Q: What does r²SCAN+rVV10 give for the reaction O-Fe(acac)2* + H2O → O-Fe(OH)(acac)* + Hacac (co-reactant's ligand exchange; following O-H* + Fe(acac)3 → O-Fe(acac)2* + Hacac; the grafted Fe is bonded to one O of the surface) on hydroxylated α-cristobalite SiO2(101) with 4.9 single silanols per nm² (A = 1.63 nm² per surface cell) (remark: this method missed its lab check on barriers; a higher saddle may lie on the way; a lower path may exist)?
A: The E_a from the adsorbed state is 0.98 eV, the transition state energy with respect to the isolated reactants is 0.11 eV, the barrier for the back reaction of the adsorbed products is 0.05 eV and the max(E_j − E_i) over all states i and later states j of the reaction path, including the desorbed state is 1.65 eV.